Computed values

| Formula | Case | Theory | Remark | Energy of the final state relative to the initial state [eV] |
|---|---|---|---|---|
| regular Si-N bond near the interface of nitrided SiO2 on 4H-SiC(11-20) | 0.8 Å into the 4H-SiC from interface 1, total charge 0, reaction: among the atoms of Si-N + H2O, a step that breaks Si-O and O-H and forms Si-O, Si-O and N-H | r²SCAN | one path at one site in one model; not checked against measurements | 0.59 |
| oxygen vacancy near the Si$_4$O$_5$N$_2$/Si(001) interface | 4.7 Å into the amorphous Si4O5N2 from interface 1, total charge 0, reaction: among the atoms of Si-Si + a free H atom, a step that forms Si-H | RPBE | one path at one site in one model; the start was held apart, and is no minimum; not checked against measurements | -2.72 |
| a regular Ge-Ge bond near the interface of nitrided GeO2 on Ge(001) | 1.1 Å into the Ge from interface 2, total charge 0, reaction: among the atoms of Ge-Ge + H2O, a step that breaks Ge-Ge and O-H and forms Ge-H and Ge-H | r²SCAN | one path at one site in one model; not checked against measurements | 0.92 |
| non-defect Hf-O bond near the interface of a-In$_2$O$_3$ covered by a-HfO$_2$ | 2.0 Å into the amorphous HfO2 from interface 1, total charge 0, reaction: Hf-O + H2 → Hf-H + H-O | HSE06 | one path at one site in one model; an end point may not be fully relaxed; the path dips below its end; the products have a lower arrangement; not checked against measurements | 0.69 |
| dangling bond on an N atom bonded to three Ga, near SiO<sub>2</sub>/polar-GaN interfaces | 1.0 Å into the GaN from interface 2, the N face, (000-1), of GaN against SiO2, total charge 0, reaction: N• + H2 → N-H + H | r²SCAN | one path at one site in one model; the reactants have a lower arrangement; the products have a lower arrangement; not checked against measurements | -0.54 |
| non-defect Al-O bond near the interface of a-SiO$_2$ covered by a-Al$_2$O$_3$ | 0.6 Å into the amorphous Al2O3 from interface 1, total charge 0, reaction: Al-O + H2O → Al-OH + H-O | HISS | one path at one site in one model; the bonds that change differ from those named; an end point may not be fully relaxed; the path dips below its end; not checked against measurements | 0.93 |
| non-defect Al-O bond near the interface of a-In$_3$GaZn$_2$O$_8$ covered by a-Al$_2$O$_3$ | 0.0 Å into the amorphous Al2O3 from interface 1, total charge 0, reaction: among the atoms of Al-O + HF, a step that breaks Zn-O, Zn-O, O-H, O-Al and Al-O and forms Ga-O, Zn-O, Zn-O, Zn-O, O-H and Al-O | r²SCAN | one path at one site in one model; may include a change elsewhere in the stack; not checked against measurements | -0.20 |
| O vacancy near the interfaces of HfO$_2$ over SiO$_2$ on Si(001) | 0.3 Å into the Si from interface 1, the upper (001) face of Si against SiO2, total charge 0, reaction: among the atoms of Si-Si + HCl, a step that breaks Si-Si, Hf-Cl and O-H and forms Si-H, Si-Cl and Si-H | HISS | one path at one site in one model; an end point may not be fully relaxed; the path dips below its end; not checked against measurements | 1.14 |
| Ga dangling bond with two As and one O back-bond near the Al$_2$O$_3$/Ga-terminated GaAs(001) interface | 0.8 Å into the GaAs from interface 1, the upper cation-terminated (001) face of GaAs against Al2O3, total charge 0, reaction: Ga-H → bare Ga + H in a nearby bond | RPBE | one path at one site in one model; the bonds that change differ from those named; not checked against measurements | 1.33 |
| N dangling bond (backed by two Si) near the interface of Si$_3$N$_4$ on the polar faces of Al$_{0.25}$Ga$_{0.75}$N | 2.7 Å into the amorphous Si3N4 from interface 1, the metal face, (0001), of Al0.25Ga0.75N against Si3N4, total charge 0, reaction: N• + H2 → N-H + H | HISS | one path at one site in one model; the dangling bond's spin starts on another atom; the released atom ends up bonded, not free; not checked against measurements | -1.78 |
| S vacancy near the a-Al$_2$O$_3$/monolayer-MoS$_2$ interface | 1.5 Å into the monolayer MoS2 from interface 1, total charge 0, reaction: the S vacancy + H2 → 2 H on its cations | HSE06+D3(BJ) | one path at one site in one model; not checked against measurements | -0.52 |
| S vacancy near the a-SiO$_2$/monolayer-MoS$_2$ interface | 1.5 Å into the monolayer MoS2 from interface 1, total charge 0, reaction: the S vacancy + H2 → 2 H on its cations | HSE06+D3(BJ) | one path at one site in one model; not checked against measurements | -0.38 |